Simulation summary

| compound | method | remark | ΔE of dissociation at 0 K [eV] |
|---|---|---|---|
| the gas-phase dissociation RhCp(NH3)⁺ → Rh(NH3)⁺ + Cp | ωB97M-V//ωB97X-D3(BJ) | not checked against measurements | 3.55 |
| gas-phase dissociation ZrCp2Cl2⁺ → ZrCpCl2⁺ + Cp | ωB97M-V//ωB97X-D3(BJ) | not checked against measurements | 2.20 |
| gas-phase dissociation MoCp2(OMe)2⁺ → MoCp2(OMe) + OCH3⁺ (rearranged) | ωB97M-V//ωB97X-D3(BJ) | not checked against measurements | 3.45 |
| gas-phase dissociation Nb(vinyl)Cl4⁺ (rearranged) → NbCl4⁺ + C2H3 | ωB97M-V//ωB97X-D3(BJ) | not checked against measurements | 1.45 |